Computed values

| compound | symmetry | case | theory | remark | result |
|---|---|---|---|---|---|
| GaAlSb2 | P-4m2 | Y on Ga's site, an ordered alloy, in the growth that favours it most, with chemical potentials relative to the elements of -2.4 eV for Y and 0 eV for Ga | r²SCAN+rVV10 with HSE06 band edges | the defect may not keep this charge in a larger cell; not checked against measurements | formation energy E_f of the defect with charge +1 for a Fermi level at the top of the valence band 2.56 eV; formation energy E_f of the defect with charge -1 for a Fermi level at the top of the valence band 3.92 eV |
| Si2CN4 | Aea2 | Er on Si's site, with chemical potentials relative to the elements of -5.01 eV for Er and -2.98 eV for Si | r²SCAN with HSE06 band edges | the host itself is unstable; the chemical potentials are unsure; not converged with the cell's size; an unsure finite-size correction; the guest's 4f shell is frozen; not checked against measurements | formation energy E_f of the defect with charge +3 for a Fermi level at the top of the valence band 2.23 eV |
| cubic ordered Ga0.875Al0.125As | F-43m, #216 | Li interstitial (Li_i), ordered alloy, at the chemical-potential limit that minimizes the defect formation energy, μ_Li = -0.87 eV referenced to the element | r²SCAN with HSE06 band edges + a hydrogenic model with r²SCAN's band mass | a lower state may be missing; not checked against measurements | formation energy E_f of the defect with charge 0 for a Fermi level at the top of the valence band 1.18 eV |
| cubic ordered ZnSe0.25S0.75 | P-43m, #215 | Pd incorporated on the Zn sublattice (Pd_Zn), ordered alloy, at the chemical-potential limit that minimizes the defect formation energy, μ_Pd = -0.58 eV and μ_Zn = -1.5 eV referenced to the elements | r²SCAN with HSE06 band edges | not converged with the cell's size; not checked against measurements | formation energy E_f of the defect with charge +2 for a Fermi level at the top of the valence band 1.41 eV |
| InP | - | N interstitial (N_i), under the most favourable growth conditions for the dopant, Δμ_N = -1.03 eV relative to the elemental phase | r²SCAN+rVV10 with HSE06 band edges | a lower state may be missing; the defect may not keep this charge in a larger cell; not checked against measurements | formation energy E_f of the defect with charge +3 for a Fermi level at the top of the valence band 3.34 eV |
| cubic ordered In0.25Al0.75P | P-43m, #215 | Ce incorporated on the Al sublattice (Ce_Al), ordered alloy, at the chemical-potential limit that minimizes the defect formation energy, μ_Ce = -2.81 eV and μ_Al = -0.74 eV referenced to the elements | r²SCAN with HSE06 band edges | the defect may not keep this charge in a larger cell; not checked against measurements | formation energy E_f of the defect with charge +2 for a Fermi level at the top of the valence band 2.35 eV; formation energy E_f of the defect with charge -2 for a Fermi level at the top of the valence band 8.14 eV |
| alpha-quartz GeO2 | P3121 | Ce on Ge's site, in the growth that favours it most, with chemical potentials relative to the elements of -8.97 eV for Ce and -3.08 eV for Ge | r²SCAN with HSE06 band edges | not converged with the cell's size; not checked against measurements | formation energy E_f of the defect with charge +2 for a Fermi level at the top of the valence band -0.15 eV; formation energy E_f of the defect with charge 0 for a Fermi level at the top of the valence band 2.06 eV; formation energy E_f of the defect with charge -1 for a Fermi level at the top of the valence band 6.91 eV; defect formation enthalpy with the Fermi energy at midgap 2.06 eV |
| α-Ga2O3 | R-3c | Re on Ga's site, in the growth that favours it most, with chemical potentials relative to the elements of 0 eV for Re and -1.48 eV for Ga | r²SCAN with HSE06 band edges | an unsure finite-size correction; not checked against measurements | formation energy E_f of the defect with charge +4 for a Fermi level at the top of the valence band -7.41 eV |
| monoclinic ordered Sc0.125Al0.875N | Cm, #8 | Er incorporated on the Al sublattice (Er_Al), ordered alloy, 2a site coordinated by 4 N at an average distance of 1.91 Å, Δμ_Er = 0 eV and Δμ_Al = 0 eV relative to the elemental phases | r²SCAN with HSE06 band edges | not converged with the cell's size; the guest's 4f shell is frozen; not checked against measurements | formation energy E_f of the defect with charge 0 for a Fermi level at the top of the valence band 0.75 eV; formation energy E_f of the defect with charge -1 for a Fermi level at the top of the valence band 6.20 eV; formation energy E_f of the defect with charge -2 for a Fermi level at the top of the valence band 12.03 eV |
| monoclinic WO3 | P21/c, #14 | Cd incorporated on the W sublattice (Cd_W), μ_Cd = 0 eV and μ_W = 0 eV, referenced to the elements | r²SCAN with HSE06 band edges | not checked against measurements | formation energy E_f of the defect with charge -2 for a Fermi level at the top of the valence band 13.63 eV; formation energy E_f of the defect with charge -3 for a Fermi level at the top of the valence band 15.41 eV; formation energy E_f of the defect with charge -4 for a Fermi level at the top of the valence band 16.66 eV; defect formation enthalpy with the Fermi energy at midgap 10.27 eV |
| cubic ordered Mg0.25Zn0.75Se | P-43m, #215 | Ir incorporated on the Zn sublattice (Ir_Zn), ordered alloy, at the chemical-potential limit that minimizes the defect formation energy, μ_Ir = 0 eV and μ_Zn = -1.08 eV referenced to the elements | r²SCAN with HSE06 band edges | an unsure finite-size correction; not checked against measurements | formation energy E_f of the defect with charge +3 for a Fermi level at the top of the valence band 1.36 eV |
| monoclinic BiSbTe3 | P2/m, #10 | Nb incorporated on the Sb sublattice (Nb_Sb), ordered alloy, at the chemical-potential limit that minimizes the defect formation energy, μ_Nb = -1.37 eV and μ_Sb = -0.12 eV referenced to the elements | r²SCAN+rVV10 with HSE06 band edges | an unsure finite-size correction; a lower state may be missing; the defect may not keep this charge in a larger cell; not checked against measurements | formation energy E_f of the defect with charge -2 for a Fermi level at the top of the valence band 3.13 eV |